DFT results

When an In atom (neighbours O at 2.10, 2.11, 2.12, 2.14 and 2.35 Å; nearest metal Zn at 2.99 Å; 4.77 Å from the defect) at an O vacancy (charge +1; the missing O was bonded to 2 In and 1 Ga; nearest metals Ga at 1.8 Å, In at 2.4 Å, In at 3.0 Å, Zn at 3.1 Å and In at 3.4 Å) in low-density amorphous structure of InGaZnO₄ at 5.53 grams per cubic centimetre is calculated with LAK on r2SCAN geometries (remark: a learned potential made the glass; it may ionize in a larger cell; this form is never the stable one in HSE06), the s-orbital spin population in the atom's PAW sphere is 0.004 electrons, the p component of the local spin magnetization in the PAW sphere is 0.002 electrons and the nd↑ − nd↓ in the atom's PAW sphere is 0.000 electrons.